amorphous HfO<sub>2</sub> surface bearing 6.7 OH groups per nm², reaction C5HF6O2* + H* → Hhfac at a full inhibitor layer of hexafluoroacetylacetone (enol) (bound by Hhfac + OH* → C5HO2F6* + H2O; 2.5 per nm²), 1.19 nm² periodic slab model | r²SCAN+rVV10 (remark: this method missed its lab check on layers' densities and losses; one patch of a glass that a learned potential made) | activation barrier 1.75 eV | reaction energy (to the adsorbed products) 1.73 eV | reaction energy (to the separated products) 2.43 eV | desorption energy of the gaseous product 0.70 eV
H/Si(100)-(2×1) with one H at each end of every dimer, reaction Si-H* + SiHCl3 → Si-Cl* + SiH2Cl2 (ligand's swap with surface hydrogen), computational cell spanning 1.18 nm^2 | HSE06-D3(BJ)//r²SCAN+rVV10 with a CCSD(T) cluster correction (remark: not checked against measurements) | activation barrier (from the adsorbed state) 1.84 eV | transition-state energy (relative to the separated reactants) 1.42 eV | reverse barrier (from the adsorbed products) 1.75 eV | overall barrier (largest rise from any state to a later one, desorption included) 1.84 eV
α-cristobalite SiO<sub>2</sub>(101) with single silanols (one OH per surface Si) at 4.9 per nm², reaction O-HfCl3* + tBuOH → O-HfCl2(OtBu)* + HCl (co-reactant's ligand exchange; following O-H* + HfCl4 → O-HfCl3* + HCl; the grafted Hf is bonded to one O and one OH of the surface), 1.63 nm² simulation cell | RPBE//r²SCAN+rVV10 (remark: r2SCAN+rVV10 missed its lab check on barriers) | activation barrier (from the adsorbed state) 0.57 eV | transition-state energy (relative to the separated reactants) 0.52 eV | reverse barrier (from the adsorbed products) 0.08 eV | overall barrier (largest rise from any state to a later one, desorption included) 0.57 eV
Ge(111), with one F on each top Ge atom, etch step (*Ge)2GeF2 + HF(g) → (*Ge)GeF3 + *GeH (HF breaking the Ge-Ge back bond; once the site has reacted with 1 F2), 1.25 nm² cell | HSE06-D3(BJ)//r²SCAN+rVV10 (remark: r2SCAN+rVV10 missed its lab check on barriers; an adsorbed atom starts beneath the surface; other bonds change too) | activation barrier (from the adsorbed state) 1.44 eV | transition-state energy (relative to the separated reactants) 1.17 eV | reverse barrier 0.94 eV | overall barrier (largest rise from any state to a later one) 1.44 eV
Si<sub>0.5</sub>Ge<sub>0.5</sub>(100)-(2×1) with its dimer atoms each bearing one H, etch step (*Si)2(*SiH)GeH + HCl(g) → (*Si)(*SiH)GeHCl + *SiH (HCl breaking the Ge-Si back bond), Ge site, starting bonds (Å): H 1.54, Si 2.40, Si 2.41, Si 2.44, cell 1.22 nm² | r²SCAN+rVV10 (remark: this method missed its lab check on barriers; a lower path may exist; one random arrangement of the alloy; other bonds change too) | activation barrier (from the adsorbed state) 1.83 eV | transition-state energy (relative to the separated reactants) 1.64 eV | reverse barrier (from an intermediate) 0.49 eV | overall barrier (largest rise from any state to a later one) 1.83 eV
amorphous InGaZnO<sub>4</sub> with 6.9 OH groups per square nanometer, reaction O-H* + O-Ta(NMe2)4* → (O)2Ta(NMe2)3* + HNMe2 (later ligand exchange; following O-H* + Ta(NMe2)5 → O-Ta(NMe2)4* + HNMe2; the grafted Ta is bonded to two O of the surface), 1.16 nm² simulation cell | RPBE//r²SCAN+rVV10 (remark: r2SCAN+rVV10 missed its lab check on barriers; a higher saddle may lie on the way; one patch of a glass that a learned potential made) | activation barrier 1.19 eV | reverse barrier (from the adsorbed products) 0.42 eV | overall barrier (largest rise from any state to a later one, desorption included) 1.19 eV
H-covered In0.5Ga0.5P(001)-2×2, reaction Al(CH3)3(g) + H* → Al(CH3)2* + CH4(g) (exchange with a surface group; the molecule's C atom bonds to the surface group's H atom, and the rest of the molecule stays on the surface) at a surface P atom, one H on each dimer, 1.28 nm² cell | HSE06-D3(BJ)//r²SCAN+rVV10 (remark: not checked against measurements; one random arrangement of the alloy) | activation barrier (from the adsorbed state) 0.90 eV | transition-state energy (relative to the separated reactants) -0.44 eV | reverse barrier (from the adsorbed products) 0.95 eV
Mo(110) surface covered by half a monolayer of oxygen on triply coordinated sites in a (2×1) pattern, reaction BuSH → SBu* + H* (by S-H scission, with the H going to the surface's O; BuSH = butanethiol), 1.12 nm² periodic slab model | rev-vdW-DF2//r²SCAN+rVV10 (remark: r2SCAN+rVV10 missed its lab check on barriers) | activation barrier (from the adsorbed state) 0.28 eV | transition-state energy (relative to the separated reactants) -1.01 eV
bare copper(111), reaction SiMe2(nBu)(NMe2) → SiMe2(nBu)* + NMe2* (SiMe2(nBu)(NMe2) = butyl(dimethylamino)dimethylsilane), 1.48 nm² periodic slab model | rev-vdW-DF2//r²SCAN+rVV10 (remark: r2SCAN+rVV10 missed its lab check on barriers) | activation barrier (from the adsorbed state) 1.86 eV | transition-state energy (relative to the separated reactants) 0.91 eV
unmodified anatase TiO<sub>2</sub>(101), etch step CH3F(g) → CH3 (on 1 O) + F (on 1 Ti) (CH3F breaking its C-F bond), in-plane supercell area: 1.16 nm2 | rev-vdW-DF2//r²SCAN+rVV10 (remark: not checked against measurements) | activation barrier (from the adsorbed state) 1.51 eV | transition-state energy (relative to the separated reactants) 0.99 eV | reverse barrier 2.14 eV
amorphous Al<sub>2</sub>O<sub>3</sub> surface bearing 7.2 OH groups per nm², reaction O-H* + HfI4 → O-HfI3* + HI, 1.11 nm² periodic slab model | r²SCAN+rVV10 (remark: this method missed its lab check on barriers; a higher saddle may lie on the way; a lower path may exist; includes a surface proton's move; one patch of a glass that a learned potential made; other bonds change too; the slab has a lower form) | activation barrier (from the adsorbed state) 0.89 eV
clean (-111) facet of m-ZrO<sub>2</sub>, etch step CF4(g) → CF3 (on 1 O) + F (on 1 Zr) (CF4 breaking its C-F bond), in-plane supercell area: 1.33 nm2 | ωB97M-V//r²SCAN+rVV10 (remark: not checked against measurements) | activation barrier (from the adsorbed state) 2.31 eV | transition-state energy (relative to the separated reactants) 1.93 eV | reverse barrier 4.15 eV | overall barrier (largest rise from any state to a later one) 2.31 eV
clean (111) surface of Rh, reaction BCl3 → BCl2* + Cl* (dissociative adsorption), 0.99 nm² simulation cell | r²SCAN+rVV10 (remark: this method missed its lab check on barriers; r2SCAN+rVV10's magnetism here may be an artefact) | activation barrier (from the adsorbed state) 0.09 eV | transition-state energy (relative to the separated reactants) -1.65 eV | reverse barrier 0.82 eV